Relaxed structures from a DFT study of interstitial Be at the threading mixed (a+c) dislocation in GaN (P63mc)

They can include metastable forms and reference structures, such as a clean host or a free molecule. Learned potentials proposed many of the starting structures, and made any amorphous part.

The defect in the dipole's cell (BeGa336N336, charge +2), relaxed in r2SCAN:
673
Lattice="19.2073 -19.3712 2.4399 18.9034 19.3712 -3.2153 0 0 10.3674" pbc="T T T"
N 13.761 12.063 -2.03
N 21.727 9.211 -1.766
N 17.004 11.973 -1.803
N 23.362 11.99 -1.782
N 20.207 11.974 -1.727
N 15.638 14.805 -1.717
N 18.814 14.752 -1.611
N 21.97 14.757 -1.612
Ga 28.039 7.457 -1.521
Ga 13.702 10.142 -1.486
Ga 15.304 7.279 -1.351
Ga 26.458 10.167 -1.375
N 20.676 17.536 -1.401
N 17.524 17.563 -1.393
Ga 24.917 7.425 -1.208
Ga 16.925 10.097 -1.227
Ga 23.316 10.156 -1.172
Ga 15.415 12.921 -1.221
Ga 24.959 12.919 -1.178
Ga 26.619 4.718 -1.147
Ga 18.558 7.341 -1.124
Ga 21.763 7.387 -1.082
Ga 20.139 10.124 -1.124
Ga 18.629 12.886 -1.079
Ga 21.811 12.904 -1.066
Ga 23.497 4.659 -0.954
Ga 20.327 4.613 -0.919
Ga 17.276 15.691 -0.937
Ga 20.429 15.673 -0.902
Ga 28.616 2.073 -0.811
Ga 22.27 1.877 -0.66
Ga 25.414 1.957 -0.729
Ga 19.143 18.454 -0.677
Ga 35.354 0.966 -0.606
Ga 32.172 1.216 -0.622
Ga 19.118 1.828 -0.639
Ga 27.209 -0.68 -0.437
N 32.606 4.81 -0.397
N 7.088 4.654 -0.269
Ga 12.846 0.546 -0.128
Ga 34.173 3.764 -0.116
N 10.362 4.59 -0.096
Ga 9.888 0.851 0.038
N 8.868 7.415 -0.046
Ga 3.589 0.926 0.068
Ga 6.747 0.921 0.051
N 10.535 10.234 0.14
N 29.532 4.829 0.243
Ga 16.762 -3.798 0.296
Ga 5.454 3.704 0.273
Ga 8.662 3.674 0.343
N 12.124 7.335 0.253
N 13.729 4.412 0.423
N 27.973 7.483 0.42
N 31.616 -4.342 0.528
Ga 7.213 6.479 0.463
N 13.749 10.148 0.487
Ga 11.932 3.58 0.572
Ga 31.198 4.219 0.65
N 15.339 7.274 0.621
N 26.409 10.189 0.569
N 12.196 -4.773 0.715
Ga 10.429 6.42 0.663
N 24.895 7.418 0.738
N 16.938 10.109 0.738
Ga 15.387 -6.589 0.815
N 26.593 4.69 0.796
N 18.574 7.325 0.838
N 20.132 10.13 0.832
N 23.29 10.166 0.778
N 15.416 12.948 0.75
N 24.908 12.952 0.771
N 10.644 -7.439 0.874
Ga 31.348 -6.306 0.906
N 17.125 4.504 0.929
Ga 29.596 6.64 0.87
N 21.764 7.374 0.871
Ga 12.085 9.2 0.918
N 18.608 12.911 0.88
N 21.775 12.929 0.887
N 20.357 4.58 1.04
N 23.517 4.626 0.997
Ga 13.678 6.287 1.047
N 17.233 15.727 1.024
N 33.599 -1.674 1.061
Ga 28.019 9.288 1.053
N 20.379 15.709 1.053
N 7.562 -7.387 1.234
Ga 13.835 -4.06 1.173
Be 30.63 -3.183 1.208
N 30.597 -1.471 1.192
N 25.493 1.891 1.23
N 28.722 2.006 1.153
Ga 15.309 9.143 1.241
Ga 13.777 11.962 1.194
Ga 12.275 -6.582 1.323
N 9.234 -4.664 1.265
N 32.161 1.23 1.34
N 16 1.647 1.343
N 19.154 1.783 1.319
N 22.319 1.838 1.297
Ga 26.502 6.538 1.302
Ga 24.889 9.251 1.34
N 19.082 18.495 1.276
Ga 33.352 -3.555 1.371
N 35.366 1.014 1.352
Ga 28.189 3.846 1.378
Ga 16.963 6.39 1.421
Ga 18.537 9.185 1.434
Ga 16.993 11.953 1.416
Ga 10.695 -9.237 1.489
N 6.185 -4.606 1.504
N 27.344 -0.788 1.514
Ga 23.373 6.483 1.513
Ga 21.735 9.221 1.466
Ga 20.197 11.966 1.501
Ga 23.365 11.99 1.453
Ga 15.633 14.77 1.523
N 11.204 -1.98 1.559
N 21.049 -0.959 1.626
N 24.204 -0.911 1.569
Ga 15.588 3.517 1.582
Ga 20.197 6.446 1.553
Ga 18.793 14.734 1.619
Ga 21.952 14.745 1.62
N 29.117 -3.518 1.678
N 8.073 -1.843 1.688
N 14.752 -1.357 1.692
N 17.879 -1.052 1.702
Ga 18.8 3.652 1.737
Ga 25.124 3.748 1.661
Ga 9.172 -6.5 1.776
Ga 10.835 -3.817 1.845
N 4.925 -1.827 1.775
Ga 35.22 -0.865 1.792
N 12.827 0.58 1.8
Ga 21.987 3.701 1.752
N 34.12 3.81 1.818
Ga 17.489 17.539 1.837
Ga 20.647 17.517 1.829
N 22.964 -3.704 1.89
N 26.123 -3.66 1.883
Ga 32.134 -0.654 1.89
N 19.833 -3.747 1.987
N 3.612 0.95 2.022
N 9.903 0.895 1.989
N 6.771 0.95 2.005
Ga 23.951 0.964 2.004
Ga 27.159 1.089 1.954
N 23.075 -14.723 2.13
N 24.79 -6.462 2.127
Ga 7.786 -3.701 2.139
Ga 17.653 0.834 2.089
Ga 20.785 0.915 2.051
Ga 30.492 1.91 2.129
Ga 33.842 1.952 2.133
N 19.902 -14.728 2.196
N 23.258 -9.231 2.245
N 21.6 -6.491 2.156
N 16.747 -3.88 2.231
Ga 28.941 -1.656 2.229
Ga 14.648 0.583 2.242
N 5.479 3.73 2.231
N 21.626 -11.986 2.265
N 24.827 -11.968 2.254
N 20.082 -9.256 2.341
N 26.479 -9.202 2.316
N 18.458 -6.542 2.347
N 28.037 -6.421 2.29
Ga 4.669 -3.686 2.271
Ga 22.672 -1.832 2.335
Ga 25.828 -1.769 2.288
N 8.694 3.713 2.306
N 16.78 -14.675 2.387
N 18.469 -11.981 2.423
Ga 19.522 -1.881 2.41
Ga 12.875 -1.393 2.399
Ga 9.716 -0.993 2.388
N 7.238 6.503 2.424
Ga 19.63 -18.449 2.547
Ga 16.371 -2.034 2.516
Ga 3.387 -0.916 2.511
Ga 6.545 -0.921 2.463
N 11.967 3.612 2.531
N 31.048 3.781 2.463
N 16.933 -9.26 2.601
Ga 24.578 -4.587 2.604
Ga 27.798 -4.528 2.647
N 10.467 6.447 2.629
Ga 21.485 -15.682 2.733
N 15.346 -11.931 2.736
Ga 21.437 -4.627 2.651
Ga 11.567 1.711 2.72
Ga 8.395 1.829 2.735
Ga 2.065 1.851 2.75
Ga 5.23 1.86 2.724
Ga 18.345 -15.681 2.845
Ga 23.209 -7.378 2.813
N 15.331 -6.562 2.753
Ga 18.357 -4.688 2.832
N 29.545 6.541 2.807
Ga 20.061 -12.924 2.939
Ga 23.222 -12.907 2.854
Ga 21.684 -10.16 2.925
Ga 24.862 -10.129 2.906
Ga 20.067 -7.418 2.925
Ga 26.409 -7.337 2.873
N 31.412 -6.337 2.861
Ga 32.694 4.663 2.871
N 12.121 9.213 2.891
N 13.787 -9.241 2.997
N 13.718 -3.773 2.99
Ga 7.107 4.625 2.953
N 13.734 6.307 3.025
N 27.973 9.244 2.992
Ga 18.543 -10.172 3.104
Ga 28.081 -10.102 3.053
Ga 10.364 4.542 3.117
Ga 16.939 -12.896 3.17
N 12.208 -11.894 3.19
Ga 16.957 -7.443 3.215
Ga 29.679 -7.269 3.203
N 26.453 6.483 3.245
Ga 8.852 7.392 3.171
N 15.321 9.17 3.211
N 13.736 12.064 3.164
N 12.213 -6.525 3.262
Ga 15.303 -4.723 3.311
N 33.293 -3.551 3.322
N 28.103 3.733 3.324
N 24.862 9.229 3.286
Ga 15.415 -10.137 3.433
N 10.638 -9.205 3.43
N 16.983 6.381 3.386
N 18.543 9.189 3.393
N 21.726 9.211 3.418
Ga 10.49 10.205 3.356
N 16.99 11.984 3.38
N 23.359 11.992 3.402
N 15.532 3.527 3.522
Ga 29.668 4.776 3.518
N 20.186 6.425 3.509
N 23.343 6.448 3.462
Ga 12.081 7.302 3.463
N 20.2 11.978 3.457
N 15.542 14.826 3.48
Ga 13.851 -12.77 3.583
N 25.067 3.686 3.606
N 18.781 14.76 3.576
N 21.959 14.76 3.573
Ga 13.836 -7.443 3.656
N 9.11 -6.459 3.719
Ga 31.867 -4.702 3.741
N 35.15 -0.826 3.745
N 18.762 3.623 3.695
N 21.942 3.657 3.705
Ga 13.756 4.419 3.656
Ga 28.036 7.459 3.667
Ga 13.695 10.141 3.705
N 10.737 -3.731 3.779
N 32.098 -0.618 3.82
Ga 15.304 7.28 3.834
Ga 26.457 10.167 3.809
N 20.662 17.537 3.783
N 17.487 17.566 3.791
Ga 12.268 -10.098 3.857
N 27.077 0.989 3.9
N 30.302 1.342 3.943
Ga 12.348 -4.724 3.962
N 17.606 0.792 4.038
N 20.734 0.864 4.004
N 23.889 0.904 3.957
Ga 26.615 4.716 4.042
Ga 24.916 7.425 3.976
Ga 16.92 10.102 3.956
Ga 23.315 10.157 4.012
Ga 15.392 12.927 3.964
Ga 24.957 12.919 4.007
Ga 10.712 -7.412 4.12
N 7.715 -3.65 4.084
N 33.838 2.056 4.082
Ga 17.079 4.553 4.144
Ga 18.557 7.342 4.06
Ga 21.763 7.386 4.101
Ga 20.137 10.126 4.06
Ga 18.618 12.89 4.106
Ga 21.806 12.905 4.119
N 4.609 -3.644 4.221
N 25.794 -1.836 4.236
N 28.958 -1.77 4.163
N 14.61 0.555 4.174
Ga 23.501 4.652 4.23
Ga 17.227 15.696 4.249
N 22.629 -1.888 4.287
Ga 33.522 -1.731 4.288
N 12.82 -1.318 4.334
N 9.654 -0.938 4.346
Ga 20.329 4.612 4.265
Ga 20.413 15.674 4.283
N 19.475 -1.939 4.364
N 6.481 -0.872 4.417
Ga 28.583 2.076 4.382
N 19.647 -18.42 4.503
Ga 7.587 -7.381 4.477
Ga 9.264 -4.686 4.51
N 16.371 -2.115 4.466
N 3.326 -0.874 4.464
Ga 19.123 1.826 4.544
Ga 22.278 1.871 4.523
Ga 25.432 1.924 4.453
Ga 19.124 18.454 4.506
N 21.399 -4.671 4.6
N 24.583 -4.626 4.556
N 27.88 -4.549 4.618
Ga 30.312 -0.547 4.62
Ga 35.362 0.968 4.582
Ga 32.229 1.205 4.603
Ga 15.976 1.719 4.567
N 21.498 -15.658 4.687
Ga 6.178 -4.618 4.742
Ga 27.31 -0.796 4.745
N 11.503 1.8 4.678
N 2.012 1.89 4.702
N 5.183 1.902 4.678
N 8.355 1.881 4.691
N 18.34 -15.652 4.794
N 23.231 -12.888 4.808
N 23.196 -7.393 4.767
N 26.431 -7.341 4.835
N 18.283 -4.75 4.775
Ga 11.151 -2.066 4.793
Ga 24.174 -0.88 4.801
N 32.555 4.75 4.797
N 20.048 -12.909 4.888
N 21.671 -10.157 4.876
N 24.874 -10.119 4.863
N 20.023 -7.441 4.872
Ga 8.042 -1.875 4.916
Ga 14.723 -1.279 4.93
Ga 17.858 -0.993 4.925
Ga 21.021 -0.922 4.853
N 7.089 4.656 4.915
N 18.503 -10.179 5.048
N 28.116 -10.091 5.02
Ga 4.897 -1.847 5.005
N 16.895 -12.89 5.112
Ga 22.954 -3.675 5.117
Ga 26.145 -3.623 5.091
Ga 12.847 0.546 5.055
Ga 34.167 3.76 5.075
N 10.363 4.592 5.089
N 8.869 7.419 5.139
N 16.884 -7.484 5.158
N 29.738 -7.262 5.175
N 15.185 -4.819 5.247
Ga 19.823 -3.711 5.22
Ga 6.747 0.922 5.235
Ga 9.889 0.851 5.221
Ga 18.111 -17.51 5.262
Ga 29.409 -3.548 5.326
Ga 3.59 0.927 5.252
N 10.537 10.25 5.331
Ga 19.955 -14.76 5.431
Ga 23.111 -14.748 5.36
N 15.347 -10.179 5.374
Ga 21.596 -6.468 5.388
Ga 24.771 -6.435 5.355
N 29.557 4.795 5.447
N 12.124 7.342 5.438
N 13.752 -12.877 5.523
Ga 21.654 -11.995 5.498
Ga 24.835 -11.975 5.48
Ga 23.26 -9.22 5.474
Ga 26.462 -9.192 5.539
Ga 28.006 -6.389 5.496
N 31.399 -4.401 5.516
Ga 16.77 -3.799 5.479
Ga 5.454 3.705 5.457
Ga 8.662 3.675 5.527
Ga 16.848 -14.734 5.624
Ga 20.104 -9.248 5.578
N 13.758 -7.487 5.595
Ga 18.476 -6.516 5.588
N 13.73 4.415 5.608
Ga 7.214 6.481 5.647
N 27.982 7.471 5.605
Ga 18.515 -12.001 5.662
N 13.743 10.171 5.675
N 12.202 -10.145 5.795
Ga 16.974 -9.277 5.845
Ga 11.932 3.582 5.756
Ga 10.43 6.424 5.846
N 15.337 7.281 5.805
N 26.412 10.185 5.753
N 12.197 -4.773 5.898
Ga 31.183 4.068 5.908
N 24.896 7.418 5.921
N 16.938 10.112 5.92
N 15.422 12.951 5.929
Ga 15.396 -11.986 5.984
Ga 15.388 -6.59 5.999
N 26.595 4.69 5.983
N 18.573 7.327 6.021
N 20.131 10.131 6.015
N 23.29 10.166 5.961
N 24.909 12.95 5.954
N 10.645 -7.44 6.058
Ga 31.295 -6.305 6.081
N 17.123 4.506 6.113
Ga 29.606 6.614 6.057
N 21.763 7.375 6.054
Ga 12.085 9.211 6.102
N 18.608 12.912 6.064
N 21.775 12.929 6.071
Ga 13.842 -9.272 6.242
N 33.504 -1.694 6.238
N 20.354 4.582 6.223
N 23.511 4.63 6.179
Ga 13.677 6.292 6.231
Ga 28.023 9.279 6.236
N 17.219 15.728 6.204
N 20.375 15.709 6.236
N 28.642 2.006 6.321
Ga 12.275 -11.931 6.433
N 7.561 -7.387 6.418
N 9.233 -4.664 6.449
Ga 13.838 -4.06 6.356
N 25.459 1.898 6.407
Ga 15.304 9.155 6.423
Ga 13.765 12.006 6.368
Ga 12.275 -6.582 6.507
Ga 33.175 -3.565 6.549
N 30.282 -0.545 6.544
N 35.361 1.016 6.54
N 32.237 1.3 6.528
N 15.997 1.649 6.527
N 19.149 1.785 6.502
N 22.307 1.84 6.479
Ga 26.504 6.537 6.486
Ga 24.89 9.25 6.524
N 19.084 18.496 6.457
Ga 28.188 3.837 6.578
Ga 16.961 6.393 6.604
Ga 18.536 9.186 6.617
Ga 21.734 9.222 6.649
Ga 16.991 11.955 6.598
Ga 23.365 11.99 6.637
Ga 10.695 -9.238 6.674
N 6.18 -4.606 6.688
N 11.203 -1.98 6.742
N 27.269 -0.787 6.68
Ga 20.196 6.447 6.736
Ga 23.372 6.485 6.696
Ga 20.197 11.967 6.685
Ga 15.606 14.77 6.685
N 21.038 -0.958 6.808
N 24.181 -0.91 6.754
Ga 15.584 3.52 6.763
Ga 25.117 3.753 6.84
Ga 18.785 14.736 6.798
Ga 21.95 14.745 6.803
N 8.071 -1.843 6.872
N 14.75 -1.357 6.875
N 17.875 -1.051 6.885
Ga 18.797 3.654 6.919
Ga 21.983 3.703 6.934
Ga 9.172 -6.5 6.96
Ga 10.835 -3.817 7.028
N 26.096 -3.657 7.04
N 4.919 -1.827 6.959
Ga 35.175 -0.864 6.97
N 12.826 0.58 6.984
N 34.138 3.839 7.008
Ga 17.492 17.538 7.016
Ga 20.648 17.517 7.011
N 22.955 -3.705 7.069
Ga 32.103 -0.627 7.053
Ga 27.102 1.08 7.115
N 18.058 -17.466 7.215
N 19.829 -3.748 7.169
N 29.215 -3.455 7.194
N 3.61 0.949 7.206
N 6.77 0.95 7.188
N 9.903 0.895 7.172
Ga 20.776 0.916 7.233
Ga 23.931 0.964 7.185
Ga 30.345 1.43 7.187
N 23.074 -14.722 7.314
N 21.599 -6.494 7.34
N 24.791 -6.465 7.313
Ga 7.784 -3.702 7.323
Ga 17.649 0.835 7.272
Ga 33.849 1.989 7.336
N 19.899 -14.728 7.38
N 21.625 -11.987 7.449
N 24.827 -11.966 7.437
N 23.258 -9.233 7.427
N 16.746 -3.881 7.414
Ga 28.907 -1.599 7.352
Ga 14.646 0.584 7.426
N 5.479 3.73 7.415
N 20.08 -9.258 7.524
N 26.481 -9.197 7.5
N 18.456 -6.545 7.531
N 28.042 -6.411 7.46
Ga 4.663 -3.686 7.456
Ga 22.656 -1.835 7.513
Ga 25.8 -1.776 7.46
N 8.694 3.714 7.49
N 16.77 -14.679 7.567
N 18.464 -11.984 7.606
Ga 19.515 -1.883 7.592
Ga 12.873 -1.393 7.582
Ga 9.715 -0.993 7.571
Ga 6.541 -0.921 7.646
N 7.24 6.505 7.608
Ga 19.634 -18.448 7.732
Ga 16.368 -2.036 7.7
Ga 3.379 -0.916 7.694
N 11.967 3.613 7.715
N 31.066 3.737 7.725
N 16.927 -9.268 7.786
Ga 21.43 -4.63 7.831
Ga 24.561 -4.59 7.767
Ga 27.741 -4.507 7.767
N 10.468 6.449 7.813
Ga 21.484 -15.682 7.917
N 15.327 -11.953 7.923
N 15.33 -6.564 7.937
Ga 11.566 1.711 7.904
Ga 2.063 1.85 7.934
Ga 8.395 1.829 7.919
Ga 5.229 1.86 7.908
Ga 18.341 -15.681 8.029
Ga 23.221 -12.907 8.038
Ga 23.209 -7.381 7.996
Ga 18.354 -4.69 8.015
Ga 32.678 4.682 8.039
N 29.546 6.543 7.991
Ga 20.059 -12.924 8.122
Ga 21.683 -10.16 8.108
Ga 24.863 -10.126 8.089
Ga 20.066 -7.42 8.109
Ga 26.418 -7.329 8.055
N 31.402 -6.26 8.074
Ga 7.108 4.626 8.136
N 12.121 9.223 8.075
Ga 28.084 -10.094 8.237
N 13.783 -9.246 8.18
N 13.718 -3.774 8.173
N 13.733 6.31 8.209
N 27.974 9.244 8.175
Ga 18.541 -10.174 8.287
Ga 10.364 4.543 8.3
Ga 16.933 -12.9 8.354
N 12.203 -11.903 8.371
Ga 16.954 -7.449 8.399
Ga 29.677 -7.236 8.385
N 12.213 -6.527 8.446
N 26.454 6.484 8.429
Ga 8.854 7.395 8.354
N 15.325 9.168 8.393
Ga 15.302 -4.725 8.495
N 33.245 -3.553 8.515
N 28.104 3.73 8.518
N 24.863 9.229 8.469
Ga 10.491 10.221 8.534
Ga 15.407 -10.152 8.616
N 10.64 -9.209 8.614
N 16.983 6.38 8.569
N 23.341 6.452 8.645
Ga 12.08 7.306 8.646
N 18.546 9.186 8.577
N 15.53 3.529 8.705
Ga 29.687 4.756 8.666
N 20.186 6.425 8.692
Ga 13.826 -12.814 8.764
Ga 13.835 -7.448 8.84
N 25.06 3.703 8.786
Ga 13.753 4.42 8.838
N 9.111 -6.46 8.902
N 35.159 -0.824 8.917
N 18.76 3.624 8.878
N 21.939 3.662 8.888
Ga 12.267 -10.108 9.041
Ga 31.714 -4.56 8.971
N 10.737 -3.732 8.963
N 32.127 -0.636 8.977
Ga 12.348 -4.725 9.145
N 23.88 0.917 9.143
N 27.049 1.052 9.079
N 30.28 1.243 9.141
N 17.602 0.794 9.221
N 20.728 0.868 9.187
Ga 10.713 -7.415 9.303
N 7.715 -3.651 9.267
N 28.798 -1.588 9.299
N 33.819 2.056 9.293
Ga 17.078 4.553 9.327
N 4.608 -3.645 9.405
N 25.75 -1.82 9.43
N 14.608 0.556 9.358
N 19.463 -1.938 9.547
N 22.603 -1.886 9.469
Ga 33.543 -1.729 9.476
N 12.819 -1.318 9.517
N 9.654 -0.939 9.53
N 16.366 -2.115 9.649
N 3.327 -0.874 9.646
N 6.481 -0.873 9.601
N 19.644 -18.421 9.687
Ga 7.589 -7.384 9.66
Ga 9.265 -4.688 9.693
N 24.483 -4.644 9.727
N 27.591 -4.615 9.721
N 21.363 -4.677 9.781
Ga 30.371 -0.677 9.789
Ga 15.973 1.721 9.751
N 21.499 -15.66 9.87
Ga 6.178 -4.619 9.925
N 11.502 1.8 9.861
N 2.011 1.89 9.886
N 5.182 1.901 9.862
N 8.354 1.88 9.875
N 18.342 -15.652 9.978
N 23.232 -12.89 9.992
N 24.872 -10.123 10.046
N 23.184 -7.403 9.951
N 26.421 -7.351 10.021
N 18.27 -4.751 9.958
Ga 11.15 -2.067 9.977
Ga 21.005 -0.917 10.038
Ga 24.136 -0.865 9.983
N 20.05 -12.91 10.071
N 21.669 -10.161 10.059
N 20.018 -7.444 10.056
Ga 8.042 -1.876 10.1
Ga 14.72 -1.279 10.114
Ga 17.85 -0.99 10.109
N 18.504 -10.176 10.231
N 28.119 -10.083 10.205
Ga 28.707 -3.243 10.195
Ga 4.897 -1.848 10.188
N 16.902 -12.879 10.295
N 16.883 -7.482 10.341
Ga 22.896 -3.672 10.305
Ga 25.965 -3.623 10.296
Ga 18.108 -17.512 10.445
N 29.74 -7.213 10.364
N 15.18 -4.819 10.431
Ga 19.803 -3.709 10.405
Ga 23.112 -14.749 10.544
Ga 24.754 -6.446 10.537
Ga 19.956 -14.761 10.614
N 15.35 -10.171 10.556
Ga 21.588 -6.47 10.571
N 13.76 -12.855 10.701
Ga 21.655 -11.997 10.682
Ga 24.835 -11.978 10.664
Ga 23.257 -9.226 10.658
Ga 26.457 -9.196 10.722
Ga 27.979 -6.382 10.695
Ga 16.858 -14.72 10.811
Ga 18.52 -11.997 10.846
Ga 20.104 -9.249 10.762
N 13.758 -7.486 10.779
Ga 18.473 -6.515 10.772
N 12.202 -10.142 10.98
Ga 16.976 -9.273 11.027
Ga 15.4 -11.978 11.161
Ga 13.842 -9.271 11.424
Ga 12.275 -11.931 11.613
N 18.053 -17.465 12.399
